| formula | space group | case | functional | remark | result |
|---|---|---|---|---|---|
| CaCu5-type YCu5 | P6/mmm | r2SCAN structure | DFT (r2SCAN) | - | ρ₀λ product along a (constant mean free path approximation) 13.4 ×10⁻¹⁶ Ω m²; ρ₀λ product along c (constant mean free path approximation) 6.10 ×10⁻¹⁶ Ω m²; ρλ (constant λ, from direction-averaged σ) 9.59 ×10⁻¹⁶ Ω m² |
| LuCuSn | P63/mmc | cell and coordinates from the r²SCAN meta-GGA | hybrid DFT (HSE06) | - | ρ₀λ product along a (constant mean free path approximation) 22.5 ×10⁻¹⁶ Ω m²; ρ₀λ product along c (constant mean free path approximation) 36.9 ×10⁻¹⁶ Ω m²; ρλ (constant λ, from direction-averaged σ) 25.8 ×10⁻¹⁶ Ω m² |
| hcp Ti | - | - | hybrid DFT (HSE06) | not checked against measurements; the lattice has imaginary phonons at 295 K in one or more functionals | ρ₀λ product along a (constant mean free path approximation) 14.1 ×10⁻¹⁶ Ω m²; ρ₀λ product along c (constant mean free path approximation) 11.9 ×10⁻¹⁶ Ω m²; direction-averaged ρ₀λ product (constant mean free path approximation) 13.3 ×10⁻¹⁶ Ω m² |
| HfCo3B2 | P6/mmm | cell and coordinates from the r²SCAN meta-GGA | LAK | the lattice has imaginary phonons at 295 K in one or more functionals | ρ₀λ product along a (constant mean free path approximation) 23.9 ×10⁻¹⁶ Ω m²; ρ₀λ product along c (constant mean free path approximation) 5.96 ×10⁻¹⁶ Ω m²; ρλ (constant λ, from direction-averaged σ) 11.9 ×10⁻¹⁶ Ω m² |
| Li2Ta3N5 | C2/m | r²SCAN geometry, b < c < a setting | r2SCAN+SOC | - | ρλ (constant λ, from direction-averaged σ) 22.9 ×10⁻¹⁶ Ω m² |
| LaIr2As2 | P4/nmm | cell and coordinates from the r²SCAN meta-GGA | DFT (r2SCAN) | - | ρ₀λ product along a (constant mean free path approximation) 17.7 ×10⁻¹⁶ Ω m²; ρ₀λ product along c (constant mean free path approximation) 30.4 ×10⁻¹⁶ Ω m²; ρλ (constant λ, from direction-averaged σ) 20.6 ×10⁻¹⁶ Ω m² |
| SrZn5 | P6/mmm | cell and coordinates from the r²SCAN meta-GGA | LAK | - | ρ₀λ product along a (constant mean free path approximation) 13.3 ×10⁻¹⁶ Ω m²; ρ₀λ product along c (constant mean free path approximation) 11.3 ×10⁻¹⁶ Ω m²; ρλ (constant λ, from direction-averaged σ) 12.6 ×10⁻¹⁶ Ω m² |
| 4H-Ag | P63/mmc | - | TASK | not checked against measurements | ρ₀λ product along a (constant mean free path approximation) 8.44 ×10⁻¹⁶ Ω m²; ρ₀λ product along c (constant mean free path approximation) 8.77 ×10⁻¹⁶ Ω m²; direction-averaged ρ₀λ product (constant mean free path approximation) 8.54 ×10⁻¹⁶ Ω m² |
| 1212-type TlSr2CaCu2O7 | - | cell and coordinates from the r²SCAN meta-GGA | DFT (r2SCAN) | - | ρ₀λ product along a (constant mean free path approximation) 26.2 ×10⁻¹⁶ Ω m²; ρ₀λ product along c (constant mean free path approximation) 408 ×10⁻¹⁶ Ω m²; ρλ (constant λ, from direction-averaged σ) 38.0 ×10⁻¹⁶ Ω m² |
| LaPdIn2 | Cmcm | r2SCAN structure, axes a < c < b | hybrid DFT (HSE06) | - | ρ₀λ product along a (constant mean free path approximation) 18.7 ×10⁻¹⁶ Ω m²; product of bulk resistivity and electron mean free path for current along b, with constant mean free path 16.6 ×10⁻¹⁶ Ω m²; ρ₀λ product along c (constant mean free path approximation) 18.1 ×10⁻¹⁶ Ω m²; ρλ (constant λ, from direction-averaged σ) 17.8 ×10⁻¹⁶ Ω m² |
| δ-Pd2Al3 | P-3m1 | cell and coordinates from the r²SCAN meta-GGA | hybrid DFT (HSE06) | - | ρ₀λ product along a (constant mean free path approximation) 12.8 ×10⁻¹⁶ Ω m²; ρ₀λ product along c (constant mean free path approximation) 19.2 ×10⁻¹⁶ Ω m²; ρλ (constant λ, from direction-averaged σ) 14.4 ×10⁻¹⁶ Ω m² |
| La3Pd5Si | Imma | r2SCAN-relaxed structure, a < c < b | DFT (r2SCAN) | - | ρ₀λ product along a (constant mean free path approximation) 26.1 ×10⁻¹⁶ Ω m²; product of bulk resistivity and electron mean free path for current along b, with constant mean free path 33.5 ×10⁻¹⁶ Ω m²; ρ₀λ product along c (constant mean free path approximation) 34.6 ×10⁻¹⁶ Ω m²; ρλ (constant λ, from direction-averaged σ) 30.9 ×10⁻¹⁶ Ω m² |